Computed values

(101)-oriented alpha-cristobalite SiO2 with 4.9 Q3 Si-OH surface sites per nm², band of the O-H stretch of hydrogen-bonded OH bonded to Hf and Si (one mode per cell) at the reacting site before the step O-HfBr3* + H → O-HfBr2* + HBr (earlier: HfBr4 binds at O-H and loses Br as HBr), lateral cell size 1.6 nm² by rev-vdW-DF2 (remark: not checked against measurements) => out-of-plane IR intensity per cell 0.8 km/mol